Within RPBE//r2SCAN+rVV10, the reaction O-Si(OEt)3* + H2O + H2O → O-Si(OH)(OEt)2* + EtOH + H2O (co-reactant's ligand exchange; following O-H* + Si(OEt)4 → O-Si(OEt)3* + EtOH; the grafted Si is bonded to one O of the surface) on hydroxylated α-cristobalite SiO2(101) with 4.9 single silanols per nm² (A = 1.63 nm² per surface cell) (remark: not checked against measurements) is found to have a co-adsorption energy of both molecules before reaction, negative if bound of -0.59 eV, a reaction energy from separated reactants to separated products of -0.18 eV, a reaction energy at the most stable site found, from separated reactants to separated products of -0.16 eV, a reaction energy from separated reactants to adsorbed products, before desorption of 0.26 eV and a combined desorption energy of both gas-phase products of -0.44 eV.